Calculated properties

| crystal | space group | method | incompressibility [GPa] | lab value |
|---|---|---|---|---|
| ZnSiO3 (zinc metasilicate) | Pnma | rigid-ion Morse (force field) | 243 | ZnSiO3 (high-pressure P21/c clinopyroxene): bulk modulus 68 GPa (K0 of high-pressure phase) |